Simulation summary

HSE06 gives Ir1 O6 Sc1 Sr2 [C2/m] a computed electronic band gap of 0.55 eV.
r²SCAN gives Ba1 In2 Sr8 [C2/m] a second-order elastic constant C44 of 13.5 GPa, a second-order elastic constant C55 of 6.3 GPa, a second-order elastic constant C66 of 15.3 GPa, a second-order elastic constant C15 of -1.1 GPa, a second-order elastic constant C25 of 0.9 GPa and a second-order elastic constant C35 of 1.0 GPa.